First-principles data

We ran ωB97X-D3(BJ) on the gas-phase formation of ZrHF₃ and Al(CH₃)₂F from ZrF₄ and AlH(CH₃)₂ via ligand exchange and found that its Zr-H distance (new bond in the first product) is 1.85 Å, its Zr-H Mayer bond order (new bond in the first product) is 0.97, its Hirshfeld charge on the Zr in the first product is 0.95 e, its Al-F distance (new bond in the second product) is 1.67 Å, its Al-F Mayer bond order (new bond in the second product) is 1.06 and its Hirshfeld charge on the Al in the second product is 0.65 e.